rhombohedral Ge3As2Te6 (R-3m, no. 166), (0001) face by r²SCAN+rVV10 => surface energy 0.2 J/m2
orthorhombic LiNb2O5 (Cmcm, no. 63), (110) face by DFT-r2SCAN => surface energy 0.8 J/m2
PON9 (P21/c), (111) surface by r²SCAN+rVV10 => surface energy 0.1 J/m2
orthorhombic GeI3 (Pnma, no. 62), (230) face by r²SCAN+rVV10 => surface energy 0.1 J/m2
orthorhombic Cd4TeSe3 (Pmm2, no. 25), (100) face by r²SCAN+rVV10 => surface energy 0.4 J/m2
cubic antiperovskite Mg3SbN, (100) face by r²SCAN+rVV10 (remark: may be polar) => surface energy 1.3 J/m2
hexagonal Pr5Sn3 (P63/mcm, no. 193), (11-22) face by DFT-r2SCAN => surface energy 0.9 J/m2
hexagonal Ca5Sb3 (P63/mcm, no. 193), (10-12) face by r²SCAN+rVV10 => surface energy 0.7 J/m2
tetragonal Li4RuH5 (I4/m, no. 87), (110) face by DFT-PBEsol => surface energy 0.6 J/m2
WTeSe (C2/m), (100) surface by r²SCAN+rVV10 => surface energy 0.2 J/m2
monoclinic Ba2Ir3O8 (C2/m, no. 12), (110) face by DFT-r2SCAN => surface energy 0.8 J/m2
tetragonal BaPd2InSn (P4/nmm, no. 129), (103) face by DFT-r2SCAN => surface energy 0.7 J/m2
tetragonal Mg4Te3Se (P-4m2, no. 115), (100) face by DFT-r2SCAN => surface energy 0.4 J/m2
tetragonal Sr2YTaO6 (I4/m, no. 87), (100) face by DFT-r2SCAN => surface energy 1.2 J/m2
hexagonal Mo4N3 (P63/mmc, no. 194), (0001) face by DFT-r2SCAN => surface energy 2.0 J/m2
tetragonal In3AlP4 (I-42m, no. 121), (101) face by DFT-r2SCAN => surface energy 1.0 J/m2